DFT (PBEsol) predicts that AsPO₄ in Cmcm, no. 63 has a min. optical phonon freq. at Γ (imag. as negative) of -34.00 cm⁻¹, an orientationally averaged electronic relative permittivity εr,∞ of 3.745 and a directionally averaged long-wavelength refractive index of 1.935. r2SCAN meta-GGA gives NbV2C2 in R-3m a min. optical phonon freq. at Γ (imag. as negative) of 161.7 cm⁻¹. Experimentally, unstrained AgGaS2 (chalcopyrite, I-42d) has an electronic permittivity of 5.7 and a refractive index of 2.32. N12 predicts that tetragonal silver gallium disulfide (-1.5% uniaxial strain along [001]) has a min. optical phonon freq. at Γ (imag. as negative) of 39.78 cm⁻¹, an orientationally averaged electronic relative permittivity εr,∞ of 6.327 and a directionally averaged long-wavelength refractive index of 2.515. PET-OMat-S (machine-learned potential) predicts that CaLaAgSeTe₂ in Cmcm, no. 63 has a min. optical phonon freq. at Γ (imag. as negative) of 38.35 cm⁻¹. r2SCAN meta-GGA gives Ga₂Al₂PAs₃ in Amm2, no. 38 a min. optical phonon freq. at Γ (imag. as negative) of 69.37 cm⁻¹, an orientation-averaged phonon thermal conductivity at 300 K of 35.77 W/(m·K) and a directionally averaged lattice thermal conductivity at 300 K without isotope scattering of 36.49 W/(m·K). PET-OMat-S (machine-learned potential) gives CoCu₅ in Cmmm, no. 65 a min. optical phonon freq. at Γ (imag. as negative) of 151.1 cm⁻¹. DFT (PBEsol) gives Ta2GaC MAX phase in P63/mmc (+1.2% uniaxial strain along [1-100]) a min. optical phonon freq. at Γ (imag. as negative) of 63.29 cm⁻¹. DFT (PBEsol) gives Ca₃MoO₆ in R3, no. 146 a min. optical phonon freq. at Γ (imag. as negative) of 162.5 cm⁻¹, an orientationally averaged electronic relative permittivity εr,∞ of 4.556, a directionally averaged long-wavelength refractive index of 2.134 and a ne − no of -0.015. HISS gives ordered Sn₀.₂₅Ge₀.₁₂₅Si₀.₆₂₅ in P4̄2m, no. 111 a min. optical phonon freq. at Γ (imag. as negative) of 85.39 cm⁻¹. HSE12s gives cubic antiperovskite Ca₃AuN a min. optical phonon freq. at Γ (imag. as negative) of 72.31 cm⁻¹. GAM predicts that stannite Cu2CdGeSe4 in I-42m (-3.6% biaxial strain in the (001) plane) has a min. optical phonon freq. at Γ (imag. as negative) of 46.90 cm⁻¹. PET-OMat-S (machine-learned potential) predicts that NaGaSe2 in P-3m1 has a min. optical phonon freq. at Γ (imag. as negative) of 97.50 cm⁻¹, an orientation-averaged phonon thermal conductivity at 300 K of 1.406 W/(m·K), a phonon thermal conductivity perpendicular to the c-axis at 300 K of 1.564 W/(m·K), a c-axis κ_lat at 300 K of 1.090 W/(m·K) and a directionally averaged lattice thermal conductivity at 300 K without isotope scattering of 1.410 W/(m·K). r2SCAN meta-GGA gives Ca₂TlInBr₅Cl in P1, no. 1 a min. optical phonon freq. at Γ (imag. as negative) of 29.88 cm⁻¹, an orientationally averaged electronic relative permittivity εr,∞ of 3.484 and a directionally averaged long-wavelength refractive index of 1.867. HSE06 hybrid DFT predicts that Sc₂HfAg in P4/mmm, no. 123 has a min. optical phonon freq. at Γ (imag. as negative) of 87.91 cm⁻¹. DFT (PBEsol) gives TiAu₄Zn₃ in P4/mmm, no. 123 a min. optical phonon freq. at Γ (imag. as negative) of 31.58 cm⁻¹. rVV10 gives Mo₂S₂SeTe in Cm, no. 8 (+2% biaxial strain in the (100) plane, other dimensions held) a min. optical phonon freq. at Γ (imag. as negative) of 98.55 cm⁻¹. HSE06 hybrid DFT gives B2 MnPd in Pm3̄m, no. 221 (+2% biaxial strain in the (110) plane) (remark: not the ground state) a min. optical phonon freq. at Γ (imag. as negative) of 170.6 cm⁻¹. DFT (PBEsol) gives Ti₂NbPt in Fm3̄m, no. 225 a min. optical phonon freq. at Γ (imag. as negative) of 168.1 cm⁻¹, an electron-phonon interaction constant lambda of 0.454 and an electron mean free path at 300 K of 3.989 nm. DFT (PBEsol) predicts that calcium metavanadate in C2/m, no. 12 has a min. optical phonon freq. at Γ (imag. as negative) of 103.0 cm⁻¹. rev-vdW-DF2 predicts that PSCl in P3m1, no. 156 has a min. optical phonon freq. at Γ (imag. as negative) of 92.00 cm⁻¹. r²SCAN+D3(BJ) predicts that HfSn₂Se₆ in R3̄, no. 148 (+3.6% uniaxial strain along [11-20]) has a min. optical phonon freq. at Γ (imag. as negative) of 26.47 cm⁻¹. DFT (PBEsol) gives GaAl₂P₂As in I4̄m2, no. 119 (+3% uniaxial strain along [110]) a min. optical phonon freq. at Γ (imag. as negative) of 91.61 cm⁻¹, an orientation-averaged phonon thermal conductivity at 300 K of 36.37 W/(m·K), a phonon thermal conductivity perpendicular to the c-axis at 300 K of 41.37 W/(m·K) and a directionally averaged lattice thermal conductivity at 300 K without isotope scattering of 37.10 W/(m·K). HSE06 hybrid DFT gives CdPt₂In in Pmm2, no. 25 a min. optical phonon freq. at Γ (imag. as negative) of 25.71 cm⁻¹. r2SCAN meta-GGA predicts that Sn₂AsS in R3̄m, no. 166 (-3.6% uniaxial strain along [11-20]) has a min. optical phonon freq. at Γ (imag. as negative) of -50.96 cm⁻¹.